At the DFT (r2SCAN) level, ordered HgS0.4Se0.6 (Cm, monoclinic) shows a density of 7.673 g/cm^3, a nearest-neighbor distance averaged over all atoms of 2.609 Å, a cell length a of 14.29 Å, a b of 4.308 Å, a lattice parameter c of 10.55 Å and a β (conventional cell) of 119.6 °.

According to optPBE-vdW, Sc2SbBi (Pbcm, orthorhombic) has a D(E) averaged from about 0.4 eV below to about 0.4 eV above EF of 0.296 states/eV per atom.